Computed values

When a Sb atom (bonded to 3 H) of gaseous antimony trihydride (SbH3) (one molecule in free space) is calculated with r2SCAN+rVV10, the bond length Sb-H is 1.71 Å.